DFT (PBEsol) gives ZnAg₂SiSe₄ in I4̄, #82 a mean atomic volume of 23.5 Å3/atom.

HISS+SOC gives TiNbWAl in P4mm a mean atomic volume of 16.3 Å3/atom.

PET-MAD-S 1.6 (machine-learned potential) predicts that intermetallic Pt₅Ag₃ in R3̄m, #166 has a mean atomic volume of 15.9 Å3/atom.

r2SCAN meta-GGA predicts that intermetallic La₂RhPd in P4/mmm, #123 has a mean atomic volume of 23.8 Å3/atom.

r2SCAN meta-GGA gives Zr₂N₂O in I4/mmm, #139 ((001) in-plane biaxial strain of +1.6%) a mean atomic volume of 18.1 Å3/atom.

r2SCAN meta-GGA gives AlNb₂B₆ (aluminum niobium boride) in P6/mmm, #191 a mean atomic volume of 8.9 Å3/atom.

GFN1-xTB (tight binding) gives Al₃PAs₂ in Imm2, #44 ((001) in-plane biaxial strain of -3%) a mean atomic volume of 20.9 Å3/atom.

r2SCAN meta-GGA predicts that GaAlN₂ (gallium aluminum nitride) in R3̄m, #166 (P = 3 GPa) has a mean atomic volume of 8.7 Å3/atom.